Relaxed structures from a DFT study of interstitial O near the interface of HfO2/SiO2 on Si(110)

They can include metastable forms and reference structures, such as a clean host or a free molecule. Learned potentials proposed many of the starting structures, and made any amorphous part.

A periodic cell (H4Hf34O131Si122, charge -1, net moment 1 μB), relaxed in r2SCAN:
291
Lattice="10.8885 0 0 0 11.549 0 -0.6497 0.8591 35.8661" pbc="T T T"
Si 2.373 5.876 0.16
Si 7.988 6.025 0.236
Si 6.674 8 0.239
Si 2.516 9.889 0.239
Si 6.727 3.984 0.31
Si 1.153 7.934 0.304
Si 7.874 10.057 0.326
Si 2.557 2.159 0.44
Si 1.2 0.251 0.542
Si 6.466 0.395 0.504
Si 8.069 2.071 0.489
Si 1.074 3.964 0.511
Si 3.891 5.993 2.067
Si 5.321 4.099 2.241
Si 9.296 6.008 2.24
Si 5.268 7.939 2.165
Si 3.847 9.832 2.215
Si 3.896 2.211 2.349
Si 10.687 7.943 2.262
Si 9.293 9.88 2.255
Si 5.144 0.236 2.377
Si 10.729 0.2 2.432
Si 9.396 2.128 2.392
Si 10.657 4.084 2.416
Si 2.549 6.023 4.098
Si 6.574 7.929 4.147
Si 6.597 0.218 4.22
Si 2.502 2.192 4.243
Si 7.944 2.151 4.233
Si 6.619 4.106 4.201
Si 7.967 6.031 4.182
Si 1.145 7.927 4.193
Si 2.527 9.829 4.193
Si 7.954 9.841 4.197
Si 1.203 0.219 4.294
Si 1.164 4.124 4.28
Si 5.232 0.232 6.123
Si 3.889 2.172 6.136
Si 5.237 4.105 6.108
Si 3.871 6.025 6.079
Si 9.314 6.031 6.116
Si 5.237 7.939 6.087
Si 10.699 7.934 6.139
Si 9.312 9.848 6.136
Si 3.877 9.853 6.137
Si 10.678 0.229 6.159
Si 9.319 2.166 6.157
Si 10.674 4.106 6.191
Si 1.18 0.221 8.038
Si 6.57 0.241 8.046
Si 6.588 4.107 8.035
Si 2.529 6.013 8.05
Si 7.941 6.039 8.023
Si 6.55 7.941 8.034
Si 2.517 2.167 8.052
Si 7.934 2.175 8.073
Si 1.168 4.096 8.103
Si 1.189 7.96 8.051
Si 2.565 9.865 8.116
Si 7.928 9.855 8.062
Si 10.636 0.247 9.881
Si 9.379 6.056 9.88
Si 5.145 7.976 9.937
Si 5.167 11.737 9.931
Si 3.856 2.168 9.985
Si 9.35 2.191 9.967
Si 5.24 4.071 9.968
Si 10.684 4.128 10.026
Si 3.862 5.993 10.019
Si -0.168 7.981 9.967
Si 9.303 9.864 9.984
Si 3.734 9.872 10.188
Si 8.014 6.008 11.745
Si 6.623 7.889 11.74
Si 6.634 11.809 11.744
Si 1.03 0.368 11.784
Si 2.344 2.27 11.819
Si 6.791 4.039 11.755
Si 8.067 2.078 11.926
Si 1.167 7.953 11.909
Si 7.948 9.836 11.93
Si 2.477 6.024 11.975
Si 0.986 4.145 12.079
Si 2.175 10 12.553
Si 5.181 0.516 13.513
Si 5.334 4.146 13.498
Si 3.811 2.382 13.568
Si 5.327 8.002 13.657
Si 4.175 9.999 13.734
Si 9.155 5.909 13.766
Si 3.998 6.029 13.787
Si -0.228 7.699 13.753
Si 9.356 9.647 13.859
Si 0.061 11.448 13.916
Si 9.192 1.817 14.044
Si 10.411 3.943 14.077
O 1.372 10.35 14.06
H 5.948 0.831 14.724
H 8.151 6.066 14.859
O 6.296 8.239 14.967
O 3.28 2.786 15.117
O 5.613 3.994 15.171
O 0.679 7.597 15.159
O 3.463 5.483 15.29
O 8.643 9.272 15.308
O 0.402 0.708 15.381
O 8.239 1.432 15.371
O 4.163 9.972 15.398
O 0.274 4.255 15.552
Si 4.091 4.043 15.822
Si 7.149 9.214 15.921
O 6.756 10.789 16.043
Si 0.951 8.437 16.491
O 0.229 9.885 16.494
Si 7.558 0.55 16.582
Si 0.89 11.342 16.604
Si 3.421 9.97 16.787
O 2.514 8.622 16.852
O 2.477 11.285 16.855
Si -0.077 4.358 17.11
O 4.058 3.912 17.42
O 9.435 5.194 17.367
O 7.049 8.531 17.372
O 6.524 1.425 17.509
O 8.686 11.564 17.615
O -0.317 2.867 17.707
O 0.286 7.738 17.772
O 1.066 5.051 18.03
O 0.32 11.9 18.032
O 4.422 9.986 18.063
O 7.109 5.908 18.642
Si 0.453 1.854 18.665
Si 8.697 5.737 18.674
O 9.066 7.333 19.038
Si 6.583 1.809 19.091
O 1.978 2.224 19.061
Si -0.287 7.91 19.246
Hf 6.927 7.978 19.203
O 7.342 3.202 19.299
Hf 3.723 3.687 19.337
Hf 9.308 11.169 19.423
Si 1.249 5.399 19.623
O 4.805 7.929 19.65
Si 4.262 9.512 19.606
O 5.079 2.042 19.773
O 2.833 5.504 19.837
O 7.889 9.649 19.83
O 7.396 0.662 19.948
O 10.52 9.381 19.933
O -0.26 1.417 20.078
O 9.052 5.008 20.086
O 0.541 6.799 20.094
O 2.795 9.825 20.17
O 5.07 4.812 20.449
O 0.603 4.194 20.498
O 5.366 10.161 20.593
Hf 7.04 4.575 20.699
O 6.737 6.735 21.009
Hf 1.66 1.557 21.178
O 3.092 2.984 21.167
Hf 4.523 6.655 21.394
Hf 7.015 10.793 21.514
O 9.121 11.251 21.495
Hf 10.129 4.653 21.924
O 3.225 12.055 21.88
Hf 4.663 2.086 22
O 6.44 3.077 22.043
O 3.117 7.966 22.013
O 0.784 11.233 22.017
O 9.568 7.443 22.079
Hf 10.019 9.421 22.198
Hf 2.515 10.021 22.154
O 8.108 5.035 22.522
O 7.807 9.21 22.551
O 5.738 11.972 22.606
O 9.486 2.894 22.735
O 3.445 5.576 22.782
Hf 7.759 7.135 22.805
O 1.048 2.229 22.91
O 0.973 8.785 22.937
O 0.568 5.55 22.964
O 5.628 7.401 23.093
Hf 10.17 0.877 23.212
Hf 1.821 6.986 23.431
O 3.798 2.889 23.747
Hf 7.621 2.919 23.737
O 3.836 10.01 23.755
O 8.269 0.972 23.867
O 9.804 10.474 23.868
O 6.011 4.695 24.435
Hf 4.041 4.828 24.519
Hf 4.915 8.482 24.618
O 6.333 10.104 24.649
Hf 5.031 11.656 24.56
O 6.08 1.876 24.766
Hf 1.957 2.28 24.776
O 8.358 6.765 24.754
O 3.353 7.13 24.829
O 0.23 1.1 25.009
O 3.189 0.743 25.269
O 2.106 4.273 25.276
O 0.701 6.799 25.353
Hf 8.323 10.528 25.398
O 7.985 3.522 25.642
Hf 7.178 5.452 26.002
O 5.887 7.082 26.001
O 9.802 9.246 26.015
Hf 9.828 7.357 26.116
O 8.887 12.027 26.48
O 3.909 5.421 26.644
O 4.543 9.244 26.605
O 5.345 11.81 26.635
Hf 6.467 2.343 26.718
Hf 1.766 5.672 26.796
O 1.627 2.029 26.891
Hf -0.082 12.053 27.039
O 7.425 9.778 27.061
O 4.416 2.56 27.164
O 8.607 6.142 27.32
Hf 3.296 0.775 27.408
O 6.243 4.284 27.378
O 1.763 10.831 27.379
Hf 4.478 7.342 27.459
O 0.162 4.654 27.561
O 2.466 7.55 27.604
Hf 5.791 10.192 27.913
O -0.099 7.402 27.981
Hf 1.133 9.039 28.254
Hf 4.418 4.176 28.398
O -0.412 1.747 28.474
O 6.815 1.718 28.529
O 2.476 4.543 28.466
O -0.495 10.446 28.465
Hf 1.055 3.032 28.701
O 5.39 8.497 28.941
Hf 9.79 5.668 28.966
O 4.911 6.055 29.024
O 4.341 11.432 29.01
O 2.65 1.812 29.261
O 8.013 11.313 29.586
O 8.263 4.628 29.719
Si 9.468 10.628 29.792
Si 7.31 1.183 29.955
O 0.205 4.334 30.126
O 1.729 8.975 30.072
O 4.692 3.289 30.291
O 9.107 9.158 30.255
Hf 4.117 1.134 30.589
O 8.359 2.195 30.624
O 9.76 6.755 30.626
Hf 5.355 7.205 30.636
O 6.047 0.92 30.921
O -0.533 11.451 30.859
Si 8.174 3.748 31.064
O 7.222 7.476 31.068
Si 8.775 7.894 31.18
O 3.985 8.393 31.36
Si 2.39 8.478 31.483
O 0.407 2.294 31.611
Si 0.051 3.885 31.695
Si 5.184 4.036 31.696
O 4.809 5.581 31.702
O 6.784 3.898 31.866
O 1.79 7.025 31.875
Si -0.258 0.879 32.102
O 9.39 4.088 32.104
O 3.274 11.76 32.101
O 1.098 4.648 32.658
O 9.02 8.38 32.704
O 1.99 9.49 32.668
O 4.406 3.082 32.78
O 9.252 1.113 32.907
Si 2.259 11.017 33.123
O 0.828 11.759 33.074
Si 1.273 6.197 33.156
O -0.201 6.634 33.625
Si 9.572 7.708 34.047
Si 4.324 3.062 34.415
O 2.253 6.428 34.447
Si 8.937 1.171 34.485
O 2.725 10.963 34.684
O 8.389 6.93 34.829
O 8.11 2.511 34.888
O 2.778 3.078 34.888
O 5.086 4.418 34.902
H 5.122 8.842 34.913
O 8.162 11.348 34.887
O 5.006 1.696 34.972
O 10.248 8.857 34.963
O -0.525 1.291 35.196
H -0.517 4.652 35.234

A periodic cell (H4Hf34O131Si122), relaxed in r2SCAN:
291
Lattice="10.8885 0 0 0 11.549 0 -0.6497 0.8591 35.8661" pbc="T T T"
Si 2.393 5.859 0.162
Si 2.538 9.871 0.245
Si 6.75 3.966 0.33
Si 8.011 6.004 0.258
Si 1.173 7.916 0.313
Si 6.7 7.979 0.25
Si 7.894 10.039 0.332
Si 6.489 0.379 0.517
Si 2.576 2.141 0.454
Si 8.092 2.053 0.503
Si 1.096 3.947 0.523
Si 1.221 0.232 0.551
Si 3.916 5.97 2.071
Si 5.295 7.916 2.176
Si 3.877 9.81 2.22
Si 5.346 4.077 2.259
Si 9.324 5.986 2.259
Si 10.713 7.922 2.276
Si 9.317 9.859 2.264
Si 5.172 0.214 2.397
Si 10.754 0.177 2.444
Si 9.424 2.105 2.406
Si 3.922 2.188 2.362
Si 10.683 4.062 2.432
Si 2.58 5.996 4.103
Si 6.627 0.194 4.243
Si 6.648 4.08 4.216
Si 7.997 6.005 4.199
Si 1.179 7.902 4.203
Si 6.604 7.902 4.157
Si 2.557 9.805 4.195
Si 7.982 9.817 4.208
Si 1.235 0.196 4.3
Si 7.973 2.127 4.25
Si 2.533 2.167 4.256
Si 1.195 4.097 4.294
Si 5.272 4.073 6.126
Si 3.901 5.991 6.084
Si 9.352 6.003 6.129
Si 5.268 7.905 6.096
Si 10.733 7.909 6.147
Si 3.92 9.827 6.129
Si 9.346 9.822 6.145
Si 5.268 0.21 6.155
Si 10.711 0.204 6.16
Si 3.918 2.146 6.15
Si 9.354 2.138 6.172
Si 10.708 4.076 6.207
Si 1.199 0.203 8.045
Si 6.636 4.072 8.046
Si 2.557 5.971 8.05
Si 7.981 6.005 8.033
Si 6.596 7.907 8.033
Si 6.622 0.218 8.078
Si 2.559 2.139 8.072
Si 7.989 2.145 8.103
Si 1.191 4.059 8.13
Si 1.216 7.918 8.065
Si 2.571 9.841 8.073
Si 7.968 9.825 8.074
Si 9.393 6.016 9.906
Si 5.206 7.888 9.942
Si 10.675 11.749 9.9
Si 9.387 2.146 10.018
Si 3.913 2.169 10.002
Si 5.316 4.055 9.989
Si 3.891 5.934 10.009
Si -0.156 7.935 9.972
Si 9.325 9.823 10.006
Si 3.901 9.85 10.041
Si 5.278 11.772 10.011
Si -0.18 4.092 10.062
Si 1.17 11.806 11.737
Si 2.403 2.235 11.821
Si 6.839 4.028 11.812
Si 8.065 6.006 11.799
Si 6.617 7.844 11.791
Si 1.239 7.894 11.869
Si 7.951 9.757 11.942
Si 6.682 11.777 11.904
Si 8.117 2.082 12.004
Si 2.524 5.957 11.961
Si 2.505 9.881 11.975
Si 1.008 4.101 12.117
Si 5.357 4.126 13.538
Si 5.149 0.461 13.64
Si 3.829 2.363 13.606
Si 0.047 0.536 13.726
Si 5.286 8.006 13.696
Si 4.012 6.007 13.793
Si 9.267 6.03 13.798
Si -0.03 7.732 13.794
Si 4.062 9.963 13.757
Si 9.312 9.416 13.87
Si 9.234 2.062 14.139
Si 10.439 4.088 14.163
O 9.954 10.867 14.155
O 1.374 0.511 14.724
H 5.806 0.722 14.927
H 8.281 6.243 14.892
O 3.28 2.797 15.136
O 6.161 8.296 15.054
O 5.617 3.996 15.21
O 0.884 7.76 15.197
O 3.458 5.483 15.29
O 8.636 8.956 15.289
O 8.293 1.514 15.41
O 3.786 9.795 15.382
O 0.286 4.295 15.656
Si 4.088 4.054 15.849
Si 7.183 9.146 15.963
O 6.955 10.758 16.015
O 0.538 10.156 16.286
Si 1.302 11.578 16.261
Si 7.669 0.561 16.597
Si 0.972 8.627 16.555
Si 3.445 9.941 16.936
O 2.707 11.387 17.031
O 0.466 1.115 17.058
Si -0.097 4.54 17.198
O 2.452 8.675 17.22
O 4.038 3.943 17.439
O 9.434 5.422 17.358
O 7.071 8.505 17.419
O 6.562 1.361 17.51
O 8.816 11.613 17.635
O -0.042 8.088 17.67
O 10.441 3.198 18.022
O 1.097 5.283 18.005
O 4.551 9.939 18.118
Si 0.471 1.945 18.418
Si 8.663 5.777 18.713
O 7.072 5.893 18.657
O 1.938 2.32 19.013
Si 6.525 1.786 19.088
O 9.005 7.353 19.162
Hf 6.86 7.937 19.249
Si 10.503 8.035 19.226
O 7.313 3.159 19.316
Hf 3.66 3.715 19.353
Hf 9.133 11.146 19.508
Si 1.278 5.575 19.613
O -0.124 1.055 19.673
O 5.013 2.049 19.729
O 4.775 7.903 19.684
Si 4.245 9.485 19.668
O 2.863 5.595 19.865
O 7.749 9.624 19.916
O 7.273 0.612 19.974
O 0.617 7.021 19.979
O 10.403 9.466 19.979
O 9.014 4.993 20.089
O 2.75 9.807 20.137
O 0.597 4.4 20.482
O 5.037 4.764 20.505
Hf 7.015 4.539 20.715
O 5.262 10.113 20.756
O 6.703 6.701 21.034
Hf 1.625 1.466 21.077
O 3.008 2.959 21.142
Hf 4.485 6.624 21.419
Hf 6.935 10.767 21.628
O 9.048 11.297 21.552
O 3.192 12.03 21.791
Hf 10.109 4.668 21.929
Hf 4.606 2.105 21.978
O 3.092 7.96 22.028
O 0.737 11.203 21.995
O 6.412 3.048 22.051
O 9.548 7.435 22.089
Hf 2.495 9.996 22.145
Hf 9.999 9.426 22.236
O 8.086 5.016 22.534
O 7.808 9.204 22.62
O 5.667 12.01 22.63
O 9.462 2.875 22.684
O 1.029 2.168 22.828
O 3.404 5.568 22.806
Hf 7.741 7.113 22.828
O 0.527 5.551 23.009
O 0.95 8.779 22.951
O 5.611 7.401 23.109
Hf 10.15 0.879 23.228
Hf 1.791 6.981 23.465
O 3.773 2.885 23.726
Hf 7.595 2.915 23.747
O 3.791 10.022 23.76
O 8.242 0.976 23.886
O 9.809 10.491 23.898
O 5.993 4.686 24.445
Hf 4.026 4.827 24.539
Hf 4.887 8.495 24.622
O 6.294 10.132 24.625
Hf 4.976 11.683 24.578
Hf 1.915 2.295 24.743
O 6.062 1.878 24.796
O 8.351 6.722 24.762
O 3.34 7.124 24.845
O 0.195 1.15 25.011
O 3.134 0.768 25.259
O 2.089 4.276 25.272
O 0.694 6.814 25.372
Hf 8.286 10.542 25.402
O 7.972 3.52 25.649
Hf 7.161 5.446 26.021
O 5.877 7.085 26.002
O 9.72 9.219 26.007
Hf 9.806 7.341 26.133
O 8.877 12.034 26.483
O 4.518 9.24 26.603
O 5.274 11.809 26.639
Hf 6.459 2.341 26.74
O 3.903 5.413 26.651
Hf 1.759 5.676 26.806
O 1.604 2.051 26.887
Hf -0.102 12.072 27.049
O 7.378 9.832 27.067
O 4.408 2.567 27.179
O 8.583 6.142 27.342
Hf 3.261 0.797 27.412
O 6.242 4.272 27.407
O 1.745 10.84 27.376
Hf 4.468 7.34 27.461
O 0.148 4.671 27.569
O 2.454 7.547 27.612
Hf 5.739 10.207 27.923
O -0.12 7.418 27.998
Hf 1.127 9.044 28.265
Hf 4.405 4.178 28.417
O 6.809 1.643 28.526
O -0.427 1.757 28.488
O 2.465 4.557 28.478
O -0.501 10.455 28.465
Hf 1.042 3.045 28.702
O 5.363 8.502 28.942
Hf 9.777 5.673 28.985
O 4.911 6.057 29.028
O 4.3 11.438 29.019
O 2.638 1.835 29.264
O 8.257 4.624 29.734
O 8.029 11.289 29.65
Si 9.496 10.629 29.818
Si 7.307 1.157 29.972
O 0.197 4.337 30.135
O 1.737 8.979 30.078
O 4.693 3.291 30.306
O 9.186 9.151 30.29
Hf 4.106 1.139 30.594
O 8.344 2.189 30.63
Hf 5.358 7.213 30.637
O 9.754 6.735 30.659
O 6.032 0.91 30.927
O -0.487 11.457 30.866
Si 8.173 3.74 31.076
O 7.226 7.515 31.052
Si 8.785 7.895 31.198
O 3.991 8.396 31.374
Si 2.397 8.482 31.489
O 0.423 2.297 31.627
Si 0.053 3.884 31.704
Si 5.191 4.04 31.709
O 4.822 5.586 31.709
O 6.788 3.895 31.887
O 1.798 7.027 31.882
Si -0.233 0.881 32.115
O 9.392 4.074 32.116
O 3.279 11.764 32.114
O 1.104 4.648 32.664
O 9.007 8.362 32.734
O 1.991 9.491 32.675
O 4.416 3.087 32.799
O 9.271 1.106 32.916
Si 2.269 11.015 33.133
O 0.843 11.766 33.104
Si 1.287 6.193 33.16
O -0.18 6.633 33.647
Si 9.583 7.694 34.066
Si 4.342 3.054 34.43
Si 8.954 1.156 34.492
O 2.272 6.414 34.453
O 2.745 10.947 34.695
O 8.127 2.496 34.902
O 2.797 3.068 34.907
O 5.104 4.408 34.929
O 8.415 6.901 34.858
H 5.141 8.814 34.929
O 8.178 11.333 34.895
O 5.021 1.688 34.994
O -0.634 8.845 34.988
O -0.516 1.276 35.219
H -0.502 4.631 35.252

A periodic cell (H4Hf34O131Si122), relaxed in r2SCAN:
291
Lattice="10.8885 0 0 0 11.549 0 -0.6497 0.8591 35.8661" pbc="T T T"
Si 2.391 5.85 0.158
Si 6.701 7.972 0.246
Si 2.534 9.865 0.238
Si 6.749 3.959 0.33
Si 8.01 5.997 0.257
Si 1.171 7.909 0.306
Si 7.896 10.033 0.33
Si 1.22 0.227 0.549
Si 6.488 0.373 0.514
Si 8.091 2.048 0.507
Si 2.576 2.134 0.457
Si 1.095 3.939 0.523
Si 3.916 5.962 2.07
Si 5.295 7.907 2.17
Si 3.877 9.801 2.211
Si 5.345 4.069 2.26
Si 9.325 5.977 2.257
Si 10.715 7.913 2.272
Si 9.319 9.85 2.261
Si 5.172 0.206 2.392
Si 10.753 0.17 2.441
Si 9.424 2.098 2.41
Si 3.923 2.18 2.364
Si 10.685 4.054 2.434
Si 2.582 5.986 4.106
Si 6.606 7.893 4.15
Si 6.629 0.187 4.237
Si 6.649 4.072 4.216
Si 7.998 5.996 4.197
Si 1.18 7.892 4.199
Si 2.558 9.795 4.187
Si 7.983 9.808 4.204
Si 1.237 0.186 4.296
Si 7.975 2.12 4.255
Si 2.535 2.158 4.259
Si 1.198 4.088 4.295
Si 5.271 0.203 6.147
Si 5.279 4.063 6.129
Si 3.904 5.98 6.09
Si 9.354 5.987 6.126
Si 5.27 7.894 6.087
Si 10.729 7.897 6.141
Si 3.924 9.817 6.117
Si 9.348 9.815 6.139
Si 10.714 0.196 6.157
Si 3.922 2.139 6.155
Si 9.358 2.132 6.179
Si 10.716 4.068 6.211
Si 1.209 0.202 8.036
Si 7.987 5.983 8.032
Si 6.613 7.886 8.012
Si 6.622 0.214 8.07
Si 2.561 2.138 8.077
Si 8.001 2.133 8.119
Si 1.195 4.055 8.14
Si 6.633 4.053 8.058
Si 2.564 5.97 8.063
Si 1.217 7.91 8.054
Si 2.572 9.829 8.055
Si 7.966 9.816 8.064
Si 9.403 6.007 9.904
Si 5.252 7.879 9.928
Si 10.695 11.737 9.894
Si 3.873 2.156 10.036
Si 5.293 4.045 9.997
Si 3.897 5.939 10.031
Si -0.148 7.927 9.964
Si 3.934 9.815 9.994
Si 9.344 9.827 9.979
Si 5.253 11.766 9.984
Si 9.392 2.132 10.05
Si -0.176 4.084 10.077
Si 1.215 11.695 11.714
Si 6.828 4.056 11.803
Si 8.08 6.027 11.799
Si 6.686 7.896 11.767
Si 2.345 2.196 11.876
Si 1.247 7.876 11.861
Si 2.582 9.807 11.929
Si 8.017 9.842 11.937
Si 6.636 11.779 11.874
Si 8.051 2.081 12.001
Si 2.529 5.94 11.999
Si 0.973 4.093 12.157
Si 5.353 4.12 13.536
Si 5.113 0.436 13.624
Si 3.819 2.359 13.615
Si 5.391 8.019 13.682
Si 0.147 11.458 13.723
Si 4.056 6.026 13.816
Si 9.249 6.138 13.816
Si -0.058 7.841 13.771
Si 9.479 9.688 13.821
Si 4.089 9.915 13.768
Si 9.005 2.179 14.213
Si 10.352 4.158 14.186
O 10.327 1.249 14.284
O 1.485 11.402 14.712
H 5.806 0.682 14.888
H 8.257 6.382 14.899
O 6.399 8.355 14.937
O 3.278 2.797 15.148
O 5.624 3.976 15.207
O 0.835 7.92 15.184
O 3.495 5.495 15.31
O 8.782 9.382 15.294
O 8.038 1.623 15.428
O 3.896 9.677 15.402
O 0.254 4.308 15.652
Si 4.1 4.05 15.861
Si 7.296 9.25 15.933
O 6.846 10.804 16.118
Si 1.337 11.446 16.32
Si 7.541 0.637 16.644
Si 0.923 8.616 16.633
O 0.406 10.16 16.658
O 0.658 1.205 16.903
Si 3.496 9.838 16.937
O 2.76 11.277 17.058
Si -0.132 4.501 17.201
O 2.443 8.62 17.205
O 7.219 8.487 17.339
O 9.386 5.361 17.364
O 4.053 3.94 17.451
O 6.427 1.398 17.562
O 8.763 11.755 17.625
O -0.028 7.905 17.698
O 10.43 3.129 17.986
O 1.054 5.235 18.025
O 4.601 9.826 18.122
Si 0.526 1.909 18.335
O 7.034 5.881 18.638
Si 8.623 5.742 18.713
O 1.954 2.329 18.999
Si 6.484 1.801 19.135
O 8.967 7.317 19.172
Hf 6.848 7.937 19.169
Si 10.475 7.968 19.248
O 7.284 3.167 19.34
Hf 3.645 3.72 19.363
Hf 9.123 11.135 19.458
O -0.059 0.961 19.554
Si 1.237 5.519 19.631
O 4.771 7.861 19.692
Si 4.241 9.44 19.68
O 4.985 2.055 19.789
O 2.822 5.566 19.867
O 10.38 9.427 19.942
O 7.715 9.632 19.851
O 7.254 0.615 19.978
O 0.562 6.95 20.036
O 8.988 4.973 20.093
O 2.743 9.781 20.119
O 0.566 4.327 20.489
O 5.018 4.777 20.525
Hf 6.993 4.547 20.74
O 5.241 10.085 20.771
O 6.716 6.716 21.016
Hf 1.609 1.467 21.051
O 2.983 2.962 21.153
Hf 4.499 6.63 21.441
O 9.055 11.297 21.496
Hf 6.921 10.773 21.601
O 3.172 12.028 21.766
Hf 10.092 4.655 21.933
Hf 4.58 2.103 21.989
O 3.095 7.961 22.029
O 0.723 11.194 21.973
O 6.389 3.051 22.064
O 9.554 7.441 22.087
Hf 2.492 9.995 22.131
Hf 10.002 9.431 22.208
O 8.074 5.02 22.544
O 7.803 9.213 22.575
O 5.649 12.002 22.622
O 9.447 2.866 22.684
O 1.014 2.148 22.82
O 3.391 5.57 22.812
Hf 7.742 7.13 22.807
O 0.948 8.781 22.935
O 0.521 5.542 22.996
O 5.612 7.396 23.111
Hf 10.142 0.87 23.218
Hf 1.779 6.979 23.455
O 3.748 2.884 23.736
Hf 7.581 2.903 23.747
O 3.781 10.023 23.754
O 8.227 0.959 23.867
O 9.788 10.481 23.873
O 5.971 4.679 24.445
Hf 4.005 4.822 24.543
Hf 4.871 8.491 24.619
O 6.288 10.12 24.616
Hf 4.971 11.672 24.575
Hf 1.898 2.287 24.74
O 6.05 1.871 24.788
O 8.331 6.745 24.754
O 3.322 7.131 24.842
O 0.179 1.135 25.004
O 3.126 0.761 25.255
O 2.064 4.269 25.274
O 0.673 6.809 25.361
Hf 8.278 10.538 25.393
O 7.957 3.518 25.643
Hf 7.146 5.449 26.006
O 5.856 7.08 25.998
O 9.734 9.236 26.003
Hf 9.791 7.352 26.122
O 8.859 12.031 26.476
O 3.878 5.413 26.648
O 4.509 9.24 26.598
O 5.275 11.807 26.636
Hf 6.441 2.345 26.734
Hf 1.734 5.674 26.804
O 1.587 2.039 26.881
Hf -0.117 12.06 27.043
O 7.371 9.812 27.052
O 4.391 2.565 27.17
O 8.571 6.142 27.328
Hf 3.25 0.789 27.406
O 6.221 4.28 27.394
O 1.731 10.834 27.374
Hf 4.451 7.338 27.457
O 0.129 4.66 27.563
O 2.438 7.547 27.607
Hf 5.737 10.199 27.917
O -0.13 7.408 27.985
Hf 1.11 9.04 28.26
Hf 4.386 4.175 28.411
O -0.442 1.746 28.482
O 6.795 1.669 28.526
O 2.446 4.55 28.472
O 10.369 10.446 28.463
Hf 1.026 3.036 28.696
O 5.357 8.497 28.936
Hf 9.76 5.668 28.973
O 4.888 6.054 29.024
O 4.294 11.432 29.01
O 2.626 1.826 29.255
O 8.006 11.292 29.623
O 8.242 4.618 29.726
Si 9.47 10.626 29.809
Si 7.293 1.162 29.964
O 0.183 4.333 30.127
O 1.718 8.973 30.075
O 4.675 3.287 30.302
O 9.147 9.154 30.29
Hf 4.094 1.133 30.585
O 8.335 2.184 30.628
O 9.739 6.738 30.643
Hf 5.343 7.206 30.633
O 6.02 0.908 30.92
O -0.518 11.456 30.858
Si 8.161 3.736 31.07
O 7.21 7.502 31.056
Si 8.768 7.889 31.194
O 3.978 8.394 31.364
Si 2.383 8.475 31.483
O 0.41 2.292 31.615
Si 0.042 3.88 31.695
Si 5.177 4.035 31.704
O 4.807 5.581 31.706
O 6.775 3.891 31.879
O 1.79 7.018 31.877
Si -0.249 0.877 32.105
O 9.381 4.073 32.109
O 3.266 11.756 32.104
O 1.096 4.638 32.656
O 8.999 8.351 32.73
O 1.98 9.483 32.672
O 4.408 3.083 32.799
O 9.261 1.108 32.916
Si 2.257 11.009 33.123
O 0.829 11.757 33.088
Si 1.282 6.183 33.154
O -0.186 6.622 33.641
Si 9.578 7.685 34.062
Si 4.341 3.048 34.429
O 2.267 6.403 34.448
Si 8.954 1.155 34.492
O 2.734 10.946 34.685
O 8.129 2.494 34.908
O 2.797 3.061 34.911
O 5.103 4.401 34.929
O 8.414 6.891 34.857
H 5.145 8.808 34.923
O 8.181 11.33 34.896
O 5.024 1.682 34.99
O 10.252 8.836 34.982
O -0.512 1.273 35.212
H -0.504 4.622 35.254
